Computed values

chromium tetraphosphide [C2/c, #15] | HSE06 (remark: doubtful) | calculated band gap 0.6 eV
MnAl12 [Im-3], Fe substituting for Mn, 1 in 4 | r²SCAN+rVV10 | substitution energy 0.2 eV